Computed values

La2MnGaO6 in P21/c, at 300 K / r²SCAN+U / lattice thermal conductivity 4.2 W m⁻¹ K⁻¹ / lattice thermal conductivity κ_pure of isotopically pure material 4.2 W m⁻¹ K⁻¹ / κL at 100 nm grain size 3.0 W m⁻¹ K⁻¹ / lattice thermal diffusivity αL 1.5 mm²/s / isochoric heat capacity per unit volume 2.78 MJ/(m³ K) / mode-heat-capacity-weighted average anharmonic linewidth as a percentage of frequency 3.0
BaMg2P2 in P-3m1, electrons / r²SCAN + SOC / thermopower at 600 K for a doping level of 1e+18 cm⁻³ -620 uV/K / thermopower at 600 K for a doping level of 1e+19 cm⁻³ -423 uV/K / thermopower at 600 K for a doping level of 1e+20 cm⁻³ -231 uV/K / thermopower at 600 K for a doping level of 1e+21 cm⁻³ -80 uV/K
orthorhombic Cu1 S1 Se2 Sn1 Y1 in No. 63 / DFT (r2SCAN) (remark: has imaginary modes) / optical dielectric constant 11.0 / refractive index (RI) 3.32 / linear birefringence 0.168 / sub-bandgap reflectance 0.288 / electronic polarisability 24.9 Å³ per formula unit / highest polar longitudinal optical phonon frequency 287 cm^-1
rhombohedral B6 Ba2 O12 Sr1 in No. 167, n-type conduction / r²SCAN + SOC / thermopower at 600 K for a doping level of 1e+18 cm⁻³ -515 uV/K / thermopower at 600 K for a doping level of 1e+19 cm⁻³ -319 uV/K / thermopower at 600 K for a doping level of 1e+20 cm⁻³ -141 uV/K
ZrTiO4 in P2/c, at 300 K / DFT (r2SCAN) / lattice thermal conductivity 6.5 W m⁻¹ K⁻¹ / lattice thermal conductivity κ_pure of isotopically pure material 6.6 W m⁻¹ K⁻¹ / κL at 100 nm grain size 5.1 W m⁻¹ K⁻¹ / lattice thermal diffusivity αL 2.3 mm²/s / isochoric heat capacity per unit volume 2.88 MJ/(m³ K) / mode-heat-capacity-weighted average anharmonic linewidth as a percentage of frequency 2.4
monoclinic Be2 O5 Sr3 in No. 14, n-type conduction / HSE06 + SOC / thermopower at 900 K for a doping level of 1e+18 cm⁻³ -532 uV/K / thermopower at 900 K for a doping level of 1e+19 cm⁻³ -336 uV/K / thermopower at 900 K for a doping level of 1e+20 cm⁻³ -155 uV/K
cubic Ga1 Mg3 Ni2 in No. 227 / DFT (r2SCAN) / intrinsic resistivity at 300 K 12.0 μΩ-cm
rhombohedral PZO (PbZrO3) in No. 148 / r²SCAN+rVV10 / rms thermal displacement of Pb atoms parallel to c at 298 K 0.110 Å / rms displacement of Pb perpendicular to c at 298 K 0.096 Å / rms thermal displacement of Zr atoms parallel to c at 298 K 0.128 Å / rms displacement of Zr perpendicular to c at 298 K 0.071 Å / rms thermal displacement of O atoms parallel to c at 298 K 0.141 Å / rms displacement of O perpendicular to c at 298 K 0.097 Å